Computed values

Cd<sub>2</sub>GeTe<sub>4</sub> (space group I-4, tetragonal) was studied in r2SCAN+rVV10, where its magnetic moment equals 0.0 Bohr magnetons per atom.